Calculated properties

At the RPBE//rev-vdW-DF2 level, the reaction Ir(MeCp)(cod)* → Ir(cyclo[C(CH2)CHCHCHCH])(cod)* + H* on Ir(111) precovered with 5.6 CO per nm² (1.61 nm² cell, cod: 1,5-cyclooctadiene) (remark: any barrier to entering the layer is left out) shows an energy of the transition state relative to the gas-phase reactant of 1.93 eV. At the binary-encounter-Bethe (BEB) theory on G0W0 levels//ωB97X-D3(BJ) level, gaseous SiF2(OEt) (name: ethoxodifluorosilicon) (remark: not checked against measurements) shows a total electron-impact ionization cross section at 70 eV of 11.6 Å², a total electron-impact ionization cross section at 100 eV of 11.8 Å², a total electron-impact ionization cross section at 200 eV of 10.0 Å², a total electron-impact ionization cross section at 500 eV of 6.21 Å² and a total electron-impact ionization cross section at 1000 eV of 3.85 Å². At the rev-vdW-DF2 level, the reaction CNH2* → NH2* + C* on Mo/Si-terminated tetragonal MoSi2(110) (remark: this method missed its lab check) shows an activation barrier from the adsorbed reactant of 1.27 eV. At the RPBE level, a single In adatom at a close-packed step of Au(100) (remark: the same calculation in r2SCAN+rVV10 missed its lab check on metal adatoms) shows an adsorption energy at the step's foot, from the free atom (negative if bound) of -2.644 eV. According to r²SCAN, an O atom (bonded to 3 In and 1 Ga; to 2 In, 1 Ga and 1 Zn without the defect; 2.17 Å from the defect) at an O vacancy holding one H (charge -1; as H on metal; the missing O was bonded to 2 In and 1 Ga; nearest metals Ga at 2.0 Å, In at 2.4 Å, In at 2.4 Å, Zn at 3.1 Å and Ga at 3.1 Å) in a-In–Ga–Zn–O with cation ratio In:Ga:Zn = 2:1:3 (remark: not checked against measurements; a learned potential made the glass; it may ionize in a larger cell; metals trap two of the electrons, and in HSE06 such forms are almost never as stable as charge +1; includes a lasting rearrangement of the glass; without the cell's charged background, about 0.2 eV higher per unit of positive charge; with the core hole its sign may differ) has an initial-state O 1s binding-energy shift (relative to its element's mean in the defect-free film) of 0.38 eV and an initial-state O 1s binding-energy shift (relative to the same atom without the defect) of -0.14 eV. At the HISS level, In replacing Al near the interface of an amorphous Al2O3 layer on amorphous InGaZnO4 (0.4 Å into the amorphous Al2O3 from interface 2, at a site bonded to 4 O, Fermi level at the VBM of amorphous InGaZnO4, against tetragonal In and fcc Al) (remark: one site in one model; a hybrid's energy for a metal is a doubtful reference; not checked against measurements) shows a formation energy (charge 0) of 5.11 eV. At the r2SCAN+rVV10//rev-vdW-DF2 level, HCHO adsorbed on Ru(0001) precovered with 11.8 O per nm² (1.02 nm² cell) (remark: the same calculation in rev-vdW-DF2 missed its lab check on clean surfaces) shows an adsorption energy (negative if bound) of -0.78 eV and a change in adsorption energy from the clean surface (positive if weaker) of 0.83 eV. At the LAK on r2SCAN geometries level, an O atom (neighbours Zn at 1.95 Å (which has 4 O), Zn at 1.99 Å (4 O), In at 2.11 Å (5 O), Zn at 2.21 Å (5 O); 3.24 Å from the defect) at an O vacancy holding one H (charge -1; as H on metal; the missing O was bonded to 1 In and 2 Zn; nearest metals Zn at 1.8 Å, In at 2.4 Å, Zn at 2.4 Å, In at 3.4 Å and Zn at 3.7 Å) in amorphous ternary oxide containing indium and zinc in a mole ratio of 1 to 1 (remark: such values missed their lab check; a learned potential made the glass; it may ionize in a larger cell; metals trap two of the electrons, and in HSE06 such forms are almost never as stable as charge +1; the sign means little, as η is near 1) shows a quadrupole coupling C_Q of ¹⁷O of -3.07 MHz and a field-gradient asymmetry η of 0.95. According to ωB97M-V/SMD//B3LYP-D4 with no outer waters, [Sr(C2HO4)(H2O)6]+ in aqueous media (dodecahedral, singlet, ligand bound by 2 carboxyl O, protonated at carboxyl O; ligand, in any protonation state: oxalate) has an intrinsic atomic orbital charge on Sr of 1.78 e, an intrinsic atomic orbital charge on the oxalate ligand of -0.93 e, a mean intrinsic atomic orbital charge per water ligand of 0.03 e and an intrinsic atomic orbital charge on the most positive H of 0.434 e. At the RPBE//rev-vdW-DF2 level, the reaction HCOOH* → CHOH* + O* on Mo(321) precovered with 1.2 PhEt per nm² (1.67 nm² cell, PhEt: ethylbenzene) (remark: not checked against measurements) shows a reaction energy (each species adsorbed separately) of -1.27 eV. According to r2SCAN+rVV10, the reaction O-H* + Ta(NMe2)5 → O-Ta(NMe2)4* + HNMe2 (first ligand exchange) on amorphous InGaZnO4 with a surface OH concentration of 6.9 per nm² (1.16 nm² simulation cell) (remark: crowded by its periodic images; one patch of a glass that a learned potential made; the saddle may be that of another motion) has a zero-point correction to the activation barrier (from an intermediate) of 0.02 eV and a zero-point correction to the transition-state energy (relative to the separated reactants) of 0.02 eV. At the LAK on r2SCAN geometries level, an O atom (bonded to 3 Ga and 1 Zn at 1.90 to 2.29 Å) in amorphous ternary oxide containing gallium and zinc in a mole ratio of 5 to 1 (pristine, quenched model 7) (remark: such values missed their lab check; a learned potential made the glass) shows a quadrupole coupling C_Q of ¹⁷O of -3.52 MHz. According to r2SCAN+rVV10, the etch step (*O)SiF3 + Cl2(g) → *OCl + SiClF3(g) (Cl2 breaking the last Si-O back bond; once the site has reacted with 1 HF) on amorphous SiO2 surface with an F coverage of 4.1 nm⁻² (initial Si site coordination: 3 F at 1.56/1.56/1.57 Å + 1 O at 1.60 Å, A_cell = 1.45 nm²) (remark: one patch of a glass that a learned potential made; one site of one small amorphous model; the surface is metastable, as it has a lower form) has a Si-Cl distance at the transition state (a bond that the reaction forms) of 2.26 Å, a O-Cl distance at the transition state (a bond that the reaction forms) of 2.03 Å, a Cl-Cl distance at the transition state (a bond that the reaction breaks) of 2.83 Å, a Si-O distance at the transition state (a bond that the reaction breaks) of 1.77 Å and a lower bound on the transition state's imaginary frequency of 1004 cm-1. At the r2SCAN on r2SCAN+rVV10 geometries level, a surface O atom (bonded to 3 In, and to Al of the adsorbate; 0.4 Å below the adsorbate-free surface's top heavy atom) beside the adsorbed product of the step O-H* + AlCl3 → O-AlCl2* + HCl on hydroxylated cubic bixbyite In2O3(111) (3.4 bridging OH/nm²) (surface coverage 0.56 nm⁻²) (remark: the product may have lower forms) shows a Bader charge of O (ground state) of -1.45 e and a Bader charge of O (with the core hole, counting its charge) of -0.88 e. At the transition-state theory on r2SCAN+rVV10 level, the reaction NH3(g) + C2H5* → NH2* + C2H6(g) (exchange with a surface group; the molecule's H atom bonds to the surface group's C atom, and the rest of the molecule stays on the surface) at a surface Ga atom on GaN(0001) with H background coverage around the reaction site (fractional H surface coverage 0.75, Ga-H at a neighbouring site, slab supercell with 1.05 nm² surface area per side) (remark: not checked against measurements; the barrier may be largely the molecule's release from another site) shows a log10 of the rate of crossing the barrier in s⁻¹ (from the gas at 1 Torr, per free site, 700 °C) of 4.2, a log10 of the rate of crossing the barrier in s⁻¹ (from the gas at 1 Torr, per free site, 900 °C) of 3.9, a log10 of the rate of crossing the barrier in s⁻¹ (from the gas at 1 Torr, per free site, 1100 °C) of 3.8, a log10 of the rate constant of crossing the barrier in s⁻¹ (from the adsorbed state, 700 °C) of 5.2, a log10 of the rate constant of crossing the barrier in s⁻¹ (from the adsorbed state, 900 °C) of 6.5 and a log10 of the rate constant of crossing the barrier in s⁻¹ (from the adsorbed state, 1100 °C) of 7.4. At the HSE06 on r2SCAN geometries level, an O atom (bonded to 2 Ga and 1 Zn; 3.20 Å from the defect) at interstitial H (charge +1; as a hydroxyl; nearest metals Ga at 2.3 Å, Zn at 2.4 Å, Ga at 2.4 Å, Ga at 2.6 Å and Zn at 2.7 Å) in amorphous ternary oxide containing gallium and zinc in a mole ratio of 1 to 2 (remark: such values missed their lab check; a learned potential made the glass) shows a quadrupole coupling C_Q of ¹⁷O of 5.53 MHz.